DFT results

PBEsol run on Ti4AuAsO2 (P-6m2) finished: ΔHf = -1.58 eV atom⁻¹